First-principles data

hydroxyl-covered hexagonal La2O3(0001) bearing 10.0 OH groups per square nanometer, adsorbed product of the step O-H* + ZrCp(NMe2)3 → O-Zr(C5H5)(NMe2)2* + HNMe2, coverage 0.83 × 10¹⁴ cm⁻²
functional: r2SCAN on r2SCAN+rVV10 geometries
remark: one of several forms of this termination; the surface is metastable, as it has a lower form; the product may have lower forms
shift of the vacuum level by the adsorbate (relative to the adsorbate-free surface): 0.60 eV

amorphous InGaZnO4 generated with a cooling rate of 3 K/ps, O atom (neighbours Zn at 1.86 Å (which has 4 O), In at 2.06 Å (6 O), In at 2.09 Å (6 O)), pristine, quenched model 1, 1 eV broadening, energies calibrated against the measured ZnO peak
functional: r2SCAN with a full core hole
remark: such values missed their lab check; a learned potential made the glass
onset of the O K-edge absorption (where the cross-section reaches 0.25 Mb): 531.63 eV
centroid of the O K-edge absorption (over 528 to 548 eV): 538.73 eV
peak energy of the O K-edge absorption (1st of 4 peaks): 533.5 eV
peak energy of the O K-edge absorption (2nd of 4 peaks): 539.7 eV
peak energy of the O K-edge absorption (3rd of 4 peaks): 542.6 eV
peak energy of the O K-edge absorption (4th of 4 peaks): 544.8 eV

Ru(0001), with a quarter layer of O in hcp hollows (2×2), Cl atom (bonded to Si, and to Ru of the surface) of intact adsorbed SiH2Cl2, coverage 0.99 per nm²
functional: RPBE ΔSCF on r2SCAN+rVV10 geometries
remark: its lab check passed, but had no case like this; at best metastable, as a reacted form is lower
core-level Cl 2p3/2 binding energy (from the Fermi level, calibrated to one measured line): 199.97 eV

a-InGaZnO (In:Ga:Zn = 1:3:2), O atom (bonded to 2 Ga and 1 Zn; 3.78 Å from the defect) at an O vacancy holding one H (charge +1; as H on metal; the missing O was bonded to 3 Ga; nearest metals Ga at 1.7 Å, Ga at 1.9 Å, Ga at 2.0 Å, Zn at 3.5 Å and Zn at 3.5 Å)
functional: DFT (r2SCAN)
remark: not checked against measurements; a learned potential made the glass; without the cell's charged background, about 0.2 eV higher per unit of positive charge; with the core hole its sign may differ
initial-state O 1s binding-energy shift (relative to its element's mean in the defect-free film): -0.22 eV
initial-state O 1s binding-energy shift (relative to the same atom without the defect): 0.04 eV

Si(OH)F-Si bond hydrolysis on model Si(100) (edge of a Si10 cage, H caps, water as reactant and solvent), adduct-free direct route in pure H₂O, 3 explicit waters in addition to the reactants
functional: r2SCAN-D4/SMD//B3LYP-D4
remark: this method missed its lab check
Gibbs energy of the reactant complex relative to the separated reactants (25 °C): 3.3 kJ/mol
Gibbs energy of the first transition state relative to the separated reactants (Si-O forms, Si-Si breaks and 2 H transfers, 25 °C): 68.3 kJ/mol
Gibbs energy of the intermediate relative to the separated reactants (with the bond broken and a new group on the center, 25 °C): 41.4 kJ/mol
Gibbs energy of the second transition state relative to the separated reactants (2 H transfers, 25 °C): 34.3 kJ/mol
Gibbs energy of the product complex relative to the separated reactants (25 °C): -78.0 kJ/mol

clean TiN(100) surface, C atom (bonded to O and Ru) of intact adsorbed tricarbonyl(2,3-dimethylbutadiene)ruthenium, coverage 0.86 × 10¹⁴ cm⁻²
functional: r2SCAN on r2SCAN+rVV10 geometries
Bader charge of C (ground state): 0.88 e
Bader charge of C (with the core hole, counting its charge): 0.18 e
adsorbate's gain of Bader electrons with the core hole (which overstates the charge transfer): 0.98

atomic H adsorbed on Si-terminated C54-TiSi2(111) precovered with 7.3 Cl per nm², slab area 1.36 × 10⁻¹⁴ cm² per cell
functional: rev-vdW-DF2
remark: this method missed its lab check on clean surfaces; the surface itself rearranges; the layer has a lower arrangement that the search missed; may include a further rebuilding of the surface
formation energy (against H2(g)): -0.34 eV
change in adsorption energy from the clean surface (positive if weaker): -0.08 eV

TaN(100) (cubic, clean, distorted), intact adsorbed HCOOH, coverage 0.65 × 10¹⁴ cm⁻²
functional: r2SCAN on r2SCAN+rVV10 geometries
remark: the thin slab distorts; the surface is metastable, as it has a lower form; at best metastable, as a reacted form is lower
work function with the adsorbate: 3.28 eV

zinc-blende GeSi in F-43m, Ce on Si's site
functional: hybrid DFT (HSE06)
remark: less sure for a partly filled d or f shell; not converged with the cell's size; not checked against measurements
transition level above valence band (+1/-1): 0.53 eV
transition level below conduction band (+1/-1): 0.56 eV

surface decomposition of CH2N* to CH2* + N* on the Si termination of CoSi2(111)
functional: optB88-vdW//rev-vdW-DF2
remark: not checked against measurements; the surface itself rearranges
reaction energy (each species adsorbed separately): 0.73 eV

Ni(CH2CHCH2)* → Ni(CH2CCH2)* + H* step on the Ni-terminated δ-Ni2Si(100) slab (axes b < a < c)
functional: harmonic transition-state theory on rev-vdW-DF2
remark: this method missed its lab check on barriers; the barrier may be too low, as DFT didn't follow the whole path
log10 of the forward rate constant in s⁻¹ (200 °C): 3.7
log10 of the forward rate constant in s⁻¹ (300 °C): 5.4
log10 of the forward rate constant in s⁻¹ (400 °C): 6.6
log10 of the backward rate constant in s⁻¹ (300 °C, per site at unit coverages): 9.6

monolayer H-terminated Si(111) (one H per top Si atom) after adsorbing 2.6 HF molecules per nm², periodic surface cell, 1.15 nm² in area
functional: r2SCAN+rVV10
remark: a rebuilt layer, which a real surface needn't reach
number of broken back bonds in the cell: 3

tetragonal WSi2(112) slab with Si termination and a SiH adsorbate layer, slab area 1.24 × 10⁻¹⁴ cm² per cell
functional: rev-vdW-DF2
remark: at best metastable in rev-vdW-DF2
work function (14.5 per nm²): 4.40 eV
mean Bader charge per adsorbate (14.5 per nm²): -0.05 e

He–Cr pair (neutral atoms, isolated), lowest electronic state found, unrestricted calculation
functional: scalar-relativistic r2SCAN
expectation value of S² (0.6 Å apart): 0.00
expectation value of S² (0.7 Å apart): 6.02
expectation value of S² (0.8 Å apart): 6.03
expectation value of S² (0.9 Å apart): 6.05
expectation value of S² (1 Å apart): 6.10
expectation value of S² (1.1 Å apart): 6.19

beta-Ga2O3 in C2/m, Al on Ga's site next to F on O's site, charge +1, on the Ga site with 6 O at 1.94 to 2.07 Å and the O site with 3 Ga at 1.84 to 1.94 Å, atom: F with 2 Ga at 1.95 to 2.25 Å and 1 Al at 2.02 Å, part of the defect
functional: r2SCAN ΔSCF
remark: such values missed their lab check, which had only other elements
core-level F 1s binding-energy shift (relative to F on O's site at charge +1): 0.24 eV
initial-state part of the F 1s shift (relative to F on O's site at charge +1): 0.09 eV
final-state (screening) part of the F 1s shift (relative to F on O's site at charge +1): 0.15 eV

Cl substituting for Se in free-standing monolayer 2H-WSe2
functional: hybrid DFT (HSE06)
most stable charge with Fermi level in mid gap: 1 e
highest stable charge: 1 e
lowest stable charge: 0.00 e

polar orthorhombic (Pca21) HfO2 with Mg on 3.12% of the cation sites and compensating vacancies on 1.56% of the O sites, ε = -3% (biaxial), (111) film, Hf31MgO63 SQS supercell, uniform P reversal, oxygen moving across the cation planes via a Pbcm structure
functional: DFT (r2SCAN)
remark: not checked against measurements
switching barrier: 148.3 meV per formula unit
energy of the reversed state relative to the start, with the dopants left in place: 1.2 meV per formula unit
spontaneous polarization (half the charge switched along c): 66.6 μC/cm²

surface reaction AlF2I_ads → AlFI_ads + F_ads on RhAl(110), Al/Rh termination
functional: harmonic transition-state theory on r2SCAN+rVV10//rev-vdW-DF2
remark: the same calculation in rev-vdW-DF2 missed its lab check on barriers; a pose with a barely broken bond is lower
log10 of the forward rate constant in s⁻¹ (200 °C): 6.2
log10 of the forward rate constant in s⁻¹ (300 °C): 7.5
log10 of the forward rate constant in s⁻¹ (400 °C): 8.3
log10 of the backward rate constant in s⁻¹ (300 °C, per site at unit coverages): 9.3

amorphous Ga-Zn-O with Ga:Zn = 1:5, H atom (neighbours Zn at 1.82 Å (which has 4 O), Zn at 1.84 Å (4 O); nearest O at 2.49 and 2.49 Å) with the most spin in its sphere at interstitial H (charge 0; as H on metal; nearest metals Zn at 1.8 Å, Zn at 1.8 Å, Zn at 2.7 Å, Zn at 2.9 Å and Zn at 2.9 Å)
functional: DFT (r2SCAN)
remark: a learned potential made the glass; this form is never the stable one in HSE06
net s spin on the atom (in its PAW sphere): 0.174 electrons

gas-phase dissociative electron attachment e⁻ + PH2(tBu) → PH2 + tBu⁻
functional: CCSD(T)//ωB97X-D3(BJ)
remark: not checked against measurements
thermochemical threshold energy at 0 K: 2.82 eV

Os⁻ + S channel of DEA to gaseous OsS
functional: PBE0-D3(BJ)//ωB97X-D3(BJ)
remark: not checked against measurements; includes a large, rough spin-orbit shift
thermochemical threshold energy at 0 K: 3.15 eV

BCl3 + (CH3)2NNH2 → BCl2NHN(CH3)2 + HCl (gas-phase protonolysis)
functional: PW6B95-D3(BJ)//ωB97X-D3(BJ)
remark: the same calculation in ωB97M-V missed its lab check on activation energies
activation enthalpy at 298 K (from separated reactants, singlet path): 14.2 kJ/mol

formation of cyclo[CH(SiI)CHCHCHCH]* and I* from cyclo[CH(SiI2)CHCHCHCH]* on the Si termination of PtSi(011) (lattice constants b < a < c)
functional: r2SCAN+rVV10//rev-vdW-DF2
remark: the same calculation in rev-vdW-DF2 missed its lab check
activation barrier from the adsorbed reactant: 0.47 eV

an isolated pair of neutral Xe and Ta atoms, lowest electronic state found, the interaction energy over the bare nuclei's repulsion
functional: scalar-relativistic r2SCAN
remark: not checked against measurements; lacks spin-orbit coupling, which matters here
screening function (1.2 Å apart): 0.00295
screening function (1.3 Å apart): 0.00220
screening function (1.4 Å apart): 0.00163
screening function (1.5 Å apart): 0.00120
screening function (1.6 Å apart): 0.000879
screening function (1.8 Å apart): 0.000467